First-principles data

PBEsol gives Mn incorporated on the Fe sublattice (Mn_Fe) in FeIrO₄ (I4₁md) (on 1 of 4 sublattice sites) a density of states within about 0.4 eV of the Fermi energy of 0.505 states/eV per atom, a spin polarization around the Fermi energy of 4.57 %, a total spin magnetic moment of the cell of 1.049 μ_B and a largest on-site spin moment of 2.232 μ_B.